Calculated properties

Q: What does HSE06 give for Li on Ga's site next to Si on Ga's site in wurtzite GaN (P63mc) (in its lowest form at each charge) (remark: not checked against measurements)?
A: The relaxation volume ΔV_rel of the 0 charge state is -3.1 Å3, the strain derivative of the formation energy in charge state 0 under tensile biaxial strain in the (001) plane is 38 meV/%, the minimum ∂E_form/∂ε over orientations, uniaxial tension along [100] with lateral relaxation, charge state 0 is 11 meV/% and the dE_f/dε for uniaxial stress ∥ [100] (ε > 0 in tension, q = 0, max. over orientations) is 14 meV/%.

Q: What does DD-r²SCAN give for La replacing Hf paired with Cu at an interstitial site (La_Hf–Cu_i) in monoclinic HfO2 (P21/c) (in its lowest form at each charge) (remark: not checked against measurements)?
A: The relaxation volume ΔV_rel of the 0 charge state is 17.5 Å3, the strain derivative of the formation energy in charge state 0 under tensile biaxial strain in the (001) plane is -398 meV/% and the strain derivative of the defect formation energy under uniaxial tension along [100], charge state 0 is -116 meV/%.

Q: What does r2SCAN give for Fe on Ga's site next to Li on Ga's site in β-Ga2O3 (C2/m) (in its lowest form at each charge) (remark: not checked against measurements)?
A: The relaxation volume ΔV_rel of the 0 charge state is -0.6 Å3.

Task: estimate the r2SCAN result for Hf replacing Al paired with a vacant N site (Hf_Al–Va_N) in wurtzite AlN (in its lowest form at each charge) (remark: not checked against measurements).
Answer: Ω_rel for q = -1 with EF at the valence-band maximum 6.8 Å3, Ω_rel for q = -1 with EF at the conduction-band minimum 0.1 Å3, rate of change of the formation energy with equibiaxial tensile strain in (001), charge -1, Fermi level at the top of the valence band -229 meV/%, strain derivative of the defect formation energy for uniaxial stress along [100] (tensile strain positive), charge state -1, EF at the VBM, minimum over defect orientations -117 meV/% and max. dE_f/dε over orientations (uniaxial stress ∥ [100], tensile ε > 0, q = -1, EF = E_VBM) -64 meV/%